First-principles data

Task: estimate the r²SCAN result for the (021) face of Li7Ti16N24 (Cmmm).
Answer: surface energy 1.18 J/m2